{"compound": "Se10Sn3Ta2", "space_group": "No. 2", "system": "Bi_Sn (site 1 of 2), 1 in 6", "method": "HSE06+D3(BJ)", "energy of substitution [eV]": 0.83}
{"compound": "Mg3O7Zn4", "space_group": "No. 44", "system": "Ca_Mg (site 2 of 2), 1 in 6", "method": "MS-B86bl", "remark": "doubtful: it includes the strain energy of another functional's geometry", "energy of substitution [eV]": 0.08}
{"compound": "Nb2SbTi", "space_group": "No. 131", "system": "Sn_Sb, 1 in 8", "method": "DFT-r2SCAN", "energy of substitution [eV]": 0.49}
{"compound": "Ruddlesden-Popper F7K3Zn2", "system": "Sr_K (12-fold site), 1 in 6", "method": "DFT-r2SCAN", "energy of substitution [eV]": 0.17}
{"compound": "Au2CaIn", "space_group": "No. 194", "system": "Zn_In, 1 in 8", "method": "DFT (LDA)", "remark": "doubtful: it includes the strain energy of another functional's geometry", "energy of substitution [eV]": 0.37}
{"compound": "Ag2HgSe3SiTe", "space_group": "No. 8", "system": "Sb_Se (site 2 of 2), 1 in 12", "method": "DFT-PBEsol", "energy of substitution [eV]": 1.14}
{"compound": "Al3C", "space_group": "No. 166", "system": "Ge_Al (12-fold site), 1 in 21", "method": "PET-OMat-S (machine-learned potential)", "energy of substitution [eV]": 0.17}
{"compound": "roquesite (CuInS2)", "system": "Bi_In, 1 in 8", "method": "SOGGA11", "remark": "doubtful: it includes the strain energy of another functional's geometry", "energy of substitution [eV]": 1.39}
{"compound": "La3S8Y5", "space_group": "No. 166", "system": "Te_S (next to 2 La and 4 Y), 1 in 16", "method": "r2SCAN+SOC", "remark": "doubtful: it includes the strain energy of another functional's geometry", "energy of substitution [eV]": 1.85}
{"compound": "Ca5Hg3", "space_group": "No. 69", "system": "In_Hg (9-fold site), 1 in 12", "method": "DFT-PBEsol", "energy of substitution [eV]": 0.40}
{"compound": "In4NAs3", "space_group": "P-4m2", "system": "C substituting for N, 1 in 4", "method": "SevenNet-0+D3(BJ) (machine-learned potential)", "energy of substitution [eV]": 1.90}
{"compound": "Cu7O12Sr", "space_group": "No. 204", "system": "Zn_Cu (4-fold site), 1 in 14", "method": "r2SCAN+rVV10", "remark": "doubtful: it includes the strain energy of another functional's geometry", "energy of substitution [eV]": -0.80}
{"compound": "MnNb2Pd", "space_group": "No. 123", "system": "Pt_Pd, 1 in 8", "method": "DFT-PBEsol", "energy of substitution [eV]": -0.59}
{"compound": "IrMg6Zn", "space_group": "No. 139", "system": "Sn_Zn, 1 in 9", "method": "DFT-HSE06", "remark": "doubtful", "energy of substitution [eV]": 0.67}
{"compound": "CuNiZnZr", "space_group": "No. 216", "system": "Mn_Ni, 1 in 8", "method": "PET-OMat-S (machine-learned potential)", "energy of substitution [eV]": 1.32}
{"compound": "OSc6Y2", "space_group": "No. 225", "system": "F_O, 1 in 4", "method": "DFT-r2SCAN", "remark": "doubtful", "energy of substitution [eV]": 0.94}
{"compound": "Mg9Si5", "space_group": "P63/m", "system": "Zn substituting for Mg (4-fold site), 1 in 18", "method": "r2SCAN+rVV10", "energy of substitution [eV]": 0.33}
{"compound": "In2Al2N3Sb", "space_group": "Pm", "system": "Si substituting for N (site 3 of 6), 1 in 12", "method": "r2SCAN+D3(BJ)", "remark": "doubtful: it includes the strain energy of another functional's geometry", "energy of substitution [eV]": 3.30}
{"compound": "Sb4SnTe7", "space_group": "No. 164", "system": "Pb_Sb (site 1 of 2), 1 in 12", "method": "rMS-RPBEl", "remark": "doubtful: it includes the strain energy of another functional's geometry", "energy of substitution [eV]": -0.32}
{"compound": "Hf4InSn", "space_group": "No. 124", "system": "Ta_Hf, 1 in 16", "method": "DFT-HSE06", "remark": "doubtful: it includes the strain energy of another functional's geometry", "energy of substitution [eV]": 0.62}
{"compound": "LiNb3O8", "space_group": "No. 8", "system": "Na_Li, 1 in 4", "method": "DFT-HSE06", "remark": "doubtful: it includes the strain energy of another functional's geometry", "energy of substitution [eV]": 0.61}
{"compound": "Nb3Au", "space_group": "Pm-3n", "system": "W substituting for Nb, 1 in 24", "method": "AM05", "remark": "doubtful: it includes the strain energy of another functional's geometry", "energy of substitution [eV]": 0.69}
{"compound": "CdHg2S3", "space_group": "No. 5", "system": "Bi_Hg, 1 in 8", "method": "HSE06+D3(BJ)", "remark": "doubtful: it includes the strain energy of another functional's geometry", "energy of substitution [eV]": 1.00}
{"compound": "Pb3S2Se", "space_group": "No. 123", "system": "Sb_Pb (next to 5 S and 1 Se), 1 in 12", "method": "r2SCAN+rVV10", "remark": "doubtful: it includes the strain energy of another functional's geometry", "energy of substitution [eV]": 1.44}
{"compound": "HfPtSe8Zr2", "space_group": "No. 10", "system": "As_Se (next to 2 Pt and 1 Zr), 1 in 16", "method": "DFT-r2SCAN", "remark": "doubtful: it includes the strain energy of another functional's geometry", "energy of substitution [eV]": 1.10}
{"compound": "AgAlSe4Sn", "space_group": "No. 74", "system": "Br_Se (next to 1 Ag, 2 Al and 1 Sn), 1 in 16", "method": "BEEF-vdW", "energy of substitution [eV]": -0.60}
{"compound": "Ga2In3N5", "space_group": "No. 8", "system": "Si_N (site 2 of 5), 1 in 15", "method": "PET-OMat-S (machine-learned potential)", "energy of substitution [eV]": 3.42}
{"compound": "L21 Co2FeGa", "system": "Ag_Ga, 1 in 8", "method": "DFT-PBEsol", "energy of substitution [eV]": 2.33}
{"compound": "wurtz-stannite Ag2CdGeS4", "system": "Hg_Cd, 1 in 4", "method": "DFT-HSE06", "energy of substitution [eV]": 1.08}
{"compound": "CaSn2SrTe4", "space_group": "No. 10", "system": "Bi_Sn (site 1 of 2), 1 in 8", "method": "DFT-PBEsol", "energy of substitution [eV]": 1.18}
{"compound": "Sr3GeO", "space_group": "Imma", "system": "Bi substituting for Ge, 1 in 8", "method": "r2SCAN+D3(BJ)", "energy of substitution [eV]": -0.54}
{"compound": "wurtz-stannite Ag2CdS4Si", "system": "Sb_Si, 1 in 4", "method": "PET-OMat-S (machine-learned potential)", "energy of substitution [eV]": 2.31}